orthorhombic LaCm3O4Br4 [Amm2] was studied in HSE, where its calculated energy gap equals 5.38 eV. Within HSE, LiSrTeI [R-3m] is found to have a calculated energy gap of 3.55 eV. Within HSE, monoclinic K2NHS2O6 [C2/c] is found to have a calculated energy gap of 7.16 eV. Within HSE, orthorhombic Cu2O [Cmcm] is found to have a calculated energy gap of 1.90 eV. As measured, Cu2O (cuprite, Pn-3m) has a band gap of 2.17 eV. tetragonal NiCo2F6 [P42/mnm] was studied in HSE, where its calculated energy gap equals 5.11 eV. Within HSE, trigonal Rb3HgPd2F9 [P-3m1] is found to have a calculated energy gap of 3.23 eV. cubic Cs2GeF6 [Fm-3m] was studied in HSE, where its calculated energy gap equals 8.75 eV. Within HSE, SbOBr [C2/m] is found to have a calculated energy gap of 3.02 eV. trigonal CsNaSnF6 [P312] was studied in HSE, where its calculated energy gap equals 7.83 eV. Within HSE, monoclinic TlGaP2S7 [C2] is found to have a calculated energy gap of 2.88 eV. Within HSE, rhombohedral Li4Tm3YS8 [R-3m] (remark: 4f levels left out) is found to have a calculated energy gap of 2.94 eV. BaBS3 [P1] was studied in r2SCAN+rVV10, where its calculated energy gap equals 1.86 eV. Within HSE, triclinic Y11Nb3O24 [P1] is found to have a calculated energy gap of 4.81 eV. Fe2PdCl8 [C2/m] was studied in HSE, where its calculated energy gap equals 2.87 eV. monoclinic CsCdIBr2 [P21/m] was studied in HSE, where its calculated energy gap equals 4.00 eV. Sr2CuZn6Al [R-3m] was studied in r²SCAN, where its calculated energy gap equals 0.00 eV. Within r2SCAN+rVV10, tetragonal La5GeS4 [I4/m] is found to have a calculated energy gap of 0.00 eV. MgPtAu4 [C2/c] was studied in HSE, where its calculated energy gap equals 0.00 eV. Within HSE, Ag2MnCr2S6 [C2/m] is found to have a calculated energy gap of 1.14 eV. Within r2SCAN+U, triclinic K2Np3O8(TeO3)2 [P-1] is found to have a calculated energy gap of 1.81 eV. Within HSE, trigonal PbUZrO6 [P-31c] is found to have a calculated energy gap of 3.07 eV. Cu3(P2O7)2 [P21/c] was studied in HSE, where its calculated energy gap equals 0.26 eV. Within HSE, orthorhombic BiNbO4 [Cmc21] is found to have a calculated energy gap of 3.62 eV. In experiments on BiNbO4 (phase not stated), the band gap is 3.5 eV. monoclinic CaPbBr4 [P2/m] was studied in r2SCAN+rVV10, where its calculated energy gap equals 3.64 eV. Na3NpSb2Se6 [C2/m] was studied in HSE, where its calculated energy gap equals 1.99 eV. Within HSE, trigonal TlCdTeCl [P3m1] is found to have a calculated energy gap of 2.45 eV. Within HSE, monoclinic ordered Ge0.4375Si0.5625 [Pm] is found to have a calculated energy gap of 0.98 eV. Within HSE, trigonal AcCoOsO6 [P312] is found to have a calculated energy gap of 1.09 eV. Within HSE, Rb3TiOF5 [I4mm] is found to have a calculated energy gap of 6.23 eV. rhombohedral BaZrAs2 [R3m] was studied in r2SCAN+rVV10, where its calculated energy gap equals 0.00 eV. C7H9FO3 [P212121] was studied in HSE, where its calculated energy gap equals 4.62 eV. orthorhombic RaMnS2 [Cmcm] was studied in HSE, where its calculated energy gap equals 2.97 eV.